Simulation summary

- YSc2Se3 (P-3m1): SCAN+rVV10 D(E) averaged from about 0.2 eV below to about 0.2 eV above E_F 0.559 states/eV per atom
- chromium sulfide chloride (Pmmn), -1% (001) biaxial strain: rev-vdW-DF2 m_e* 0.40 m₀
- CsScCuF6 (P312): HLE17 largest on-site spin moment 0.711 Bohr magnetons
- C6H12N2S4 (P-1): HSE06+D3(BJ) calculated min. direct gap 1.428 eV
- SnSeO5 (C2/c), at 6 gigapascals: HSE06+BSE power reflection coefficient at 589 nm 10.20 %, index of refraction n for 589 nm light 1.939
- MgIn2 (I4/mmm): GGA-PBEsol D(E) averaged from about 0.2 eV below to about 0.2 eV above E_F 0.418 states/eV per atom, average electron speed at the Fermi level 11.23 10⁵ m/s, Hill shear modulus 8.67 GPa, isotropic Young's modulus in the Voigt–Reuss–Hill (VRH) scheme 24.44 GPa, stiffness matrix element C11 60.63 GPa, stiffness matrix element C12 34.64 GPa
- Li3AgCl4 (R3m): HSE cell volume per atom 22 Å³ per atom
- Mg2AlO4 (I4/mmm): GGA-PBEsol cell volume per atom 10 Å³ per atom
- C4H4Cl2HgN2 (C2/c): MACE-MPA-0+D3(BJ) (machine-learned potential) K_0 17 GPa
- Sn2GePb5 (Imm2): GGA-PBEsol D(E) averaged from about 0.4 eV below to about 0.4 eV above E_F 0.248 states/eV per atom
- Ru3GaGe2 (P63/mmc): PET-OMAD-S (machine-learned potential) formation energy per atom 0.0 eV/atom
- PtCuGaZn (F-43m): vdW-DF2 (remark: doubtful: it includes the strain energy of another functional's geometry) formation energy per atom -0.1 eV/atom
- CdSiO3 (P21/c), +2% uniaxial strain along [010]: r²SCAN E_strain 2.622 meV per atom, stress along the uniaxial loading direction (positive for tension) 3.273 GPa
- WNiP (P-62m), ε_[0001] = -3.6%, uniaxial: HSE cell volume per atom 12 Å³ per atom
- AgRu (P4/mmm): LDA (remark: doubtful: it includes the strain energy of another functional's geometry) formation energy per atom 0.7 eV/atom
- Ga5P2AsSb2 (I-4m2), -1% (001) biaxial strain: GGA-PBEsol (remark: doubtful: the gap is so narrow that the bands may be inverted) m_e* 0.04 m₀